{"formula": "monoclinic MgNb2Se4", "sg": "No. 12", "xc": "r²SCAN", "principal component of the electric field gradient at the magnesium site [×10²¹ V/m²]": -0.72, "Mg-site field-gradient asymmetry parameter": 0.16, "unsigned quadrupole coupling constant (QCC) of Mg [MHz]": 3.46, "highest-frequency Mg NQR line [MHz]": 1.03, "principal component of the electric field gradient at the niobium site [×10²¹ V/m²]": -3.11, "Nb-site field-gradient asymmetry parameter": 0.71}
{"formula": "tetragonal VNi12Sb3", "sg": "No. 123", "xc": "r²SCAN", "principal component of the electric field gradient at the vanadium site [×10²¹ V/m²]": 1.08, "V-site field-gradient asymmetry parameter": 0.00, "unsigned quadrupole coupling constant (QCC) of V [MHz]": 1.36, "highest-frequency V NQR line [MHz]": 0.292}
{"formula": "Ba2Ni4Ga3Si", "sg": "P-4m2", "xc": "r²SCAN", "principal component of the electric field gradient at the barium site [×10²¹ V/m²]": -9.16, "Ba-site field-gradient asymmetry parameter": 0.13, "unsigned quadrupole coupling constant (QCC) of Ba [MHz]": 52.3, "highest-frequency Ba NQR line [MHz]": 26.2, "principal component of the electric field gradient at the silicon site [×10²¹ V/m²]": -2.15, "Si-site field-gradient asymmetry parameter": 0.00}
{"formula": "tetragonal Nb5Cu4Si4", "sg": "No. 87", "xc": "r²SCAN", "principal component of the electric field gradient at the copper site [×10²¹ V/m²]": -1.23, "Cu-site field-gradient asymmetry parameter": 0.02, "unsigned quadrupole coupling constant (QCC) of Cu [MHz]": 6.53, "highest-frequency Cu NQR line [MHz]": 3.27, "principal component of the electric field gradient at the silicon site [×10²¹ V/m²]": 0.63, "Si-site field-gradient asymmetry parameter": 0.81}